{"compound": "B4 zinc monoxide", "system": "substitutional Cu on the Zn site adjacent to substitutional Li on the Zn site, charge 0, spin 1, about Cs symmetry, nucleus: Zn with 4 O at 1.96 to 2.01 Å, 3.3 Å from the atom with the most spin, mean of 2 alike", "method": "PBEsol on HSE06 geometries", "remark": "the isotropic part lacks core polarization", "isotropic hyperfine coupling constant of ⁶⁷Zn [MHz]": -2.91, "⁶⁷Zn anisotropic hyperfine constant b (A∥ = a + 2b) [MHz]": -0.44}